First-principles data

1. Pb2HgTe3 (space group Immm): BLYP calculated Eg 0.00 eV
2. C14H12F4At2N2 (space group P21/c): r2SCAN-L calculated Eg 3.12 eV
3. tetragonal ordered Hf0.5Ti0.5Zr2Sn2 (space group P4/m, #83): HSE06 hybrid DFT calculated Eg 0.00 eV
4. monoclinic ordered Cs2Mg0.5Cd0.5Si (space group C2/m, #12): PBEsol0 calculated Eg 1.33 eV
5. B2 cobalt monosilicide, antiferromagnetic order between adjacent (111) planes: DFT (PBEsol) calculated Eg 0.00 eV
6. tetragonal MnPdGa2 (space group P4/mmm, #123): DFT (PBEsol) (remark: not the ground state) calculated Eg 0.00 eV
7. rhombohedral CoSnF6 (space group R-3, #148): HSE06 hybrid DFT calculated Eg 3.99 eV
8. CsKNaP (space group P-3m1): optB88-vdW calculated Eg 0.47 eV
9. orthorhombic Au2CdSnS4 (space group Pmn2_1, #31), constrained to the Au2CdGeS4 lattice: SCAN calculated Eg 0.93 eV
10. tetragonal Pt2CoAl2 (space group I4/mmm, #139): AM05 calculated Eg 0.00 eV
11. rhombohedral AgSn2Sb (space group R-3m, #166): MS0 calculated Eg 0.00 eV
12. AuBe5-type UNi5, (111) plane strained biaxially by +4.5%: DFT (PBEsol) calculated Eg 0.00 eV